First-principles data

When the (11-20) surface of SrSi2 (P-3m1) (7.9 Å film) is calculated with PBEsol, the specific surface energy is 0.73 J/m². When MgCdO2 (110) (P4/mmm) (9.2 Å thick film) is calculated with PBE, the specific surface energy is 0.47 J/m².